DFT results

HfTaC₂ in Cm / r2SCAN+rVV10 / density of states within about 0.4 eV of the Fermi energy 0.241 states/eV per atom